{"compound": "MgZn7Se8", "space_group": "F-43m", "system": "Nb on Mg's site, an ordered alloy", "method": "r2SCAN", "QTAIM charge of the Nb atom with the defect in the +3 charge state [e]": 1.77, "QTAIM charge of the Nb atom with the defect in the +2 charge state [e]": 1.64, "QTAIM charge of the Nb atom with the defect in the +1 charge state [e]": 1.45, "QTAIM charge of the Nb atom with the defect in the 0 charge state [e]": 1.22}